Within PET-OMAD-S (machine-learned potential), tetragonal YLaSe2 in P4/mmm, No. 123 is found to have a bulk modulus of 79 GPa.